{"compound": "clean Si(001)-(2×1)", "system": "reaction SiHCl3(g) → SiCl3* + H* (dissociative adsorption) at neighbouring atoms of two dimers in one row (bare Si and bare Si), 2.36 nm² cell", "method": "transition-state theory on r2SCAN+rVV10", "remark": "this method missed its lab check on barriers; the path was followed in a higher electronic state", "log₁₀ of the first-order rate constant for reaction from the adsorbed state, in s⁻¹, at 800 °C": 11.1, "log₁₀ of the first-order rate constant for reaction from the adsorbed state, in s⁻¹, at 1000 °C": 11.3}